DFT results

monoclinic CaMgPO4F (C2/c), V_F^{0} defect, 32-atom cell | TM | net spin moment of the cell: 1 μB | largest spin moment on one atom: 0.054 μB
L12 Ni3Fe (Pm-3m), Ge substituting for Ni, 1 in 24 | r2SCAN meta-GGA (remark: doubtful) | net spin moment of the cell: 40.99 μB
tetragonal Cs2BrClF2 (I4mm), V_Br^{0} defect, 30-atom cell | DFT (PBEsol) | net spin moment of the cell: 1 μB | largest spin moment on one atom: 0.503 μB
rhombohedral Mg2HfSnO6 (R3), V_Mg^{0} defect (site 2 of 2), 40-atom cell | rev-vdW-DF2 | net spin moment of the cell: 2 μB | largest spin moment on one atom: 0.261 μB
VPt2SSe5, neutral Se vacancy (site 5 of 5) in a sheet, 27-atom cell | DFT (PBEsol) (remark: doubtful: the moment doesn't fit the electron count, so bands are partly filled on this k-mesh) | net spin moment of the cell: 2.527 μB | largest spin moment on one atom: 0.918 μB
NdAl3B4O12 (R32), neutral Al vacancy, 40-atom cell | DFT (PBEsol) | net spin moment of the cell: 3 μB | largest spin moment on one atom: 2.569 μB
triclinic LiMnAsO5 (P-1), V_Li^{0} defect, 32-atom cell | WC | net spin moment of the cell: 1 μB | largest spin moment on one atom: 2.509 μB
rhombohedral Ga4BNP4 (R3m), Pb_Ga defect (site 4 of 4), 1 in 12 | DFT (PBEsol) (remark: doubtful) | net spin moment of the cell: 0.083 μB | largest spin moment on one atom: 0.014 μB
rhombohedral RbK2SbBr6 (R3), Se_Br defect (site 2 of 2), 1 in 18 | r²SCAN+D3(BJ)-ATM | net spin moment of the cell: 1 μB | largest spin moment on one atom: 0.179 μB
monoclinic Zn3GaAlN4 (Cc), V_Ga^{0} defect, 36-atom cell | DFT (PBEsol) (remark: doubtful: the moment doesn't fit the electron count, so bands are partly filled on this k-mesh) | net spin moment of the cell: 1.623 μB | largest spin moment on one atom: 0.394 μB
orthorhombic BaCaZnS3 (Cmcm), V_Zn^{0} defect, 36-atom cell | r²SCAN+D3(BJ)-ATM (remark: doubtful: the moment doesn't fit the electron count, so bands are partly filled on this k-mesh) | net spin moment of the cell: 1.899 μB | largest spin moment on one atom: 0.570 μB
monoclinic UPd2S4 (C2/c), Se_S defect, 1 in 16 | DFT (PBEsol) (remark: doubtful: the moment doesn't fit the electron count, so bands are partly filled on this k-mesh) | net spin moment of the cell: 7.89 μB | largest spin moment on one atom: 1.854 μB
La2CoPtO6 (P21/c), neutral H interstitial, 40-atom cell | r2SCAN meta-GGA | net spin moment of the cell: 11 μB | largest spin moment on one atom: 2.542 μB
rhombohedral Ca3ScCoO6 (R-3c), Sn_Co defect, 1 in 4 | DFT (PBEsol) | net spin moment of the cell: 1 μB | largest spin moment on one atom: 0.435 μB
Ru3Co5Si8 (R3), Pt substituting for Co (next to 7 Si), 1 in 10 | DFT (PBEsol) (remark: doubtful) | net spin moment of the cell: 1.774 μB
Cs2MnZnF6 (Fm-3m), Al substituting for Zn, 1 in 4 | r2SCAN meta-GGA (remark: doubtful: the moment doesn't fit the electron count, so bands are partly filled on this k-mesh) | net spin moment of the cell: 20.41 μB | largest spin moment on one atom: 4.491 μB
monoclinic MnCl4 (C2/c), Cl_i^{0} defect, 30-atom cell | r2SCAN meta-GGA | net spin moment of the cell: 19 μB | largest spin moment on one atom: 3.637 μB
tetragonal BaLa4FeCu4O13 (P4/m), V_O^{0} defect (next to 1 Cu and 1 Fe), 46-atom cell | DFT (PBEsol) (remark: doubtful) | net spin moment of the cell: 7.166 μB
PtGeS2Se (C2/m), P substituting for S (2-fold site), 12.5% P | r²SCAN+SOC | net spin moment of the cell: 0.992 μB | largest spin moment on one atom: 0.354 μB | largest orbital moment on one atom, in size: 0.005 μB
hexagonal Zn4S3Se (P6_3mc), Bi_Se defect, 1 in 6 | DFT (PBEsol) (remark: doubtful: the moment doesn't fit the electron count, so bands are partly filled on this k-mesh) | net spin moment of the cell: 0.712 μB | largest spin moment on one atom: 0.149 μB
tetragonal Cs2IrFCl5 (I4mm), V_Cl^{0} defect (site 2 of 2), 36-atom cell | r2SCAN meta-GGA | net spin moment of the cell: 3 μB | largest spin moment on one atom: 0.487 μB
SrTiF5 (C2/c), Zr substituting for Ti, 1 in 4 | vdW-DF-cx | net spin moment of the cell: 4 μB | largest spin moment on one atom: 1.295 μB
tetragonal RbMgSb (P4/nmm), V_Sb^{0} defect, 48-atom cell | EV93 (remark: doubtful: the moment doesn't fit the electron count, so bands are partly filled on this k-mesh) | net spin moment of the cell: 0.740 μB | largest spin moment on one atom: 0.013 μB
triclinic AgP2BiS6 (P-1), As_S defect (site 2 of 6), 1 in 24 | DFT (PBEsol) | net spin moment of the cell: 1 μB | largest spin moment on one atom: 0.248 μB
orthorhombic Cd3S2Se (Fdd2), Sb_Se defect, 1 in 4 | TASK (remark: doubtful: the moment doesn't fit the electron count, so bands are partly filled on this k-mesh) | net spin moment of the cell: 0.778 μB | largest spin moment on one atom: 0.214 μB
CoAlCl6, V_Co^{0} defect in a sheet, 32-atom cell | HLE17 | net spin moment of the cell: 3 μB | largest spin moment on one atom: 0.287 μB
Ga4Al3As6Sb (Cm), neutral As-on-Al antisite (site 1 of 3), 56-atom cell | r²SCAN+D3(BJ) | net spin moment of the cell: 0.000 μB | largest spin moment on one atom: 0.000 μB
β-Sr2SiO4, Rb_Sr defect (8-fold site), 1 in 8 | BLYP | net spin moment of the cell: 0.999 μB | largest spin moment on one atom: 0.175 μB
rhombohedral Ba3Cr2S6 (R-3c), V_Cr^{0} defect (site 2 of 2), 44-atom cell | r2SCAN meta-GGA (remark: not the ground state) | net spin moment of the cell: 18 μB | largest spin moment on one atom: 2.878 μB
powellite (CaMoO4), H_O defect, 1 in 16 | DFT-LDA | net spin moment of the cell: 1 μB | largest spin moment on one atom: 0.631 μB
rhombohedral Al5PAsSb3 (R3m), Ge_Al defect (next to 3 P and 1 Sb), 1 in 20 | r2SCAN meta-GGA (remark: doubtful: the moment doesn't fit the electron count, so bands are partly filled on this k-mesh) | net spin moment of the cell: 0.556 μB | largest spin moment on one atom: 0.091 μB
fcc Ni, Sc_Ni defect, 1 in 27 | r2SCAN meta-GGA (remark: doubtful) | net spin moment of the cell: 17.45 μB